Computed values

According to DD-RSH-CAM, Ge1 Se3 Si1 in C2/m, no. 12 has a bandgap calculated with the DD-RSH-CAM functional of 1.58 eV.

According to DD-RSH-CAM, As1 Dy1 Te1 in Pnma, no. 62 (remark: 4f levels left out) has a bandgap calculated with the DD-RSH-CAM functional of 0.47 eV.